cubic aluminum antimonide AlSb in F$\bar{4}$3m, Na interstitial defect by hybrid DFT (HSE06) (remark: a lower state may be missing; this method missed its lab check) → highest stable charge 1 e, lowest stable charge 0.00 e
3R-MoS$_{2}$ in R3m, Ta interstitial defect by hybrid DFT (HSE06) (remark: a lower state may be missing; a further charge may be stable; this method missed its lab check) → highest stable charge 3 e, lowest stable charge 0.00 e
ZB GaAs, Co interstitial defect by hybrid DFT (HSE06) (remark: a lower state may be missing; a further charge may be stable; this method missed its lab check) → highest stable charge 1 e, lowest stable charge 0.00 e
rutile (TiO$_{2}$), Nb dopant on a Ti site by hybrid DFT (HSE06) (remark: a further charge may be stable; this method missed its lab check) → highest stable charge 1 e, lowest stable charge 0.00 e
monoclinic scandium aluminum nitride ScAl$_{7}$N$_{8}$ in Cm, Si dopant on a Sc site, ordered alloy by hybrid DFT (HSE06) (remark: a lower state may be missing; a further charge may be stable; this method missed its lab check) → highest stable charge 1 e, lowest stable charge 0.00 e
monoclinic tungsten oxide WO$_{3}$ in P2$_{1}$/c, Cu interstitial defect by r²SCAN with HSE06 band edges (remark: a further charge may be stable; a lower state may be missing) → highest stable charge 3 e, lowest stable charge 0.00 e
InSb-I, Hf dopant on an In site by DD-RSH-CAM (remark: this method missed its lab check) → highest stable charge 1 e, lowest stable charge 0.00 e
zincblende GeSi, Er dopant on a Ge site by hybrid DFT (HSE06) (remark: not checked against measurements) → highest stable charge 1 e, lowest stable charge -1 e
monoclinic hafnium zirconium oxide HfZrO$_{4}$ in P2$_{1}$, Mg interstitial defect, ordered alloy by hybrid DFT (HSE06) (remark: a further charge may be stable; a lower state may be missing; this method missed its lab check) → highest stable charge 2 e, lowest stable charge 0.00 e
cubic indium aluminum arsenide In$_{3}$AlAs$_{4}$ in P$\bar{4}$3m, Cr dopant on an In site, ordered alloy by hybrid DFT (HSE06) (remark: a charge may not be stable; this method missed its lab check) → highest stable charge 1 e
baddeleyite-type HfO$_{2}$, vanadium dopant on a Hf site by hybrid DFT (HSE06) (remark: this method missed its lab check) → highest stable charge 1 e, lowest stable charge -2 e
3C-SiC in F$\bar{4}$3m, Pt dopant on a C site by hybrid DFT (HSE06) → highest stable charge 2 e, lowest stable charge 0.00 e
rutile GeO$_{2}$ in P4$_{2}$/mnm, B dopant on an O site by hybrid DFT (HSE06) → highest stable charge 5 e, lowest stable charge -1 e
zinc-blende AlP in F-43m, Mo on Al's site by hybrid DFT (HSE06) → highest stable charge 1 e, lowest stable charge -1 e
hexagonal La$_{2}$O$_{3}$, Ru dopant on a La site by r²SCAN with HSE06 band edges (remark: a further charge may be stable; the carriers may be the host's own; a charge may not be stable) → highest stable charge 5 e
cubic SrTiO$_{3}$, P dopant on a Ti site by DD-RSH-CAM (remark: a further charge may be stable; this method missed its lab check) → highest stable charge 1 e, lowest stable charge -1 e
sphalerite ZnTe, H interstitial defect by hybrid DFT (HSE06) → highest stable charge 1 e, lowest stable charge -1 e
cubic AlAs, I dopant on an As site by DD-RSH-CAM (remark: a further charge may be stable) → highest stable charge 2 e, lowest stable charge 0.00 e
rhombohedral Sb2Te3 in R-3m, Zn on Sb's site by r²SCAN+rVV10 with HSE06 band edges (remark: this method missed its lab check) → highest stable charge 0.00 e, lowest stable charge -1 e
cristobalite-like GeSe$_{2}$ in I$\bar{4}$2d, F interstitial defect by DD-RSH-CAM (remark: a lower state may be missing; this method missed its lab check) → highest stable charge 1 e, lowest stable charge -1 e
HfSiO4 in I41/amd, Zr on Hf's site by r²SCAN with HSE06 band edges → highest stable charge 0.00 e, lowest stable charge -1 e
F_S in free-standing monolayer 2H-WS$_{2}$ by hybrid DFT (HSE06) → highest stable charge 1 e, lowest stable charge -1 e
cubic C in Fd$\bar{3}$m, Cu interstitial defect by r²SCAN with HSE06 band edges (remark: a lower state may be missing; a further charge may be stable) → highest stable charge 1 e, lowest stable charge -2 e
diamond-cubic Ge, Na at a substitutional site by r²SCAN with HSE06 band edges (remark: a further charge may be stable; a charge may not be stable; this method missed its lab check) → highest stable charge -1 e, lowest stable charge -3 e